{"formula": "P-3m1 Ta2C(01-11) on Pnma BiCuS2(001)", "xc": "r²SCAN+rVV10 with HSE06 band edges", "remark": "this method failed a lab check: a barrier's change between two metals on one substrate", "electron barrier height [eV]": 0.19}
{"formula": "orthorhombic BaEu2CoO5", "sg": "Immm", "xc": "r²SCAN+U", "L* value": 42, "color coordinate a*": 2, "color parameter b*": -1, "metric chroma C*_ab": 2}
{"formula": "tetragonal K3MnH5", "sg": "I4/mcm", "xc": "r²SCAN with spin–orbit coupling", "magnetic anisotropy constant K [MJ/m³]": -0.0033, "magnetic anisotropy energy (MAE) [meV per magnetic atom]": -0.0033}
{"formula": "rhombohedral AuInGa2", "sg": "R3m", "case": "Mössbauer signal from 197Au nuclei", "xc": "DFT (r2SCAN)", "Au quadrupole splitting [mm/s]": 1.37, "principal EFG component V_zz at the Au site [×10²¹ V/m²]": 12.9, "η_Q(Au)": 0.00}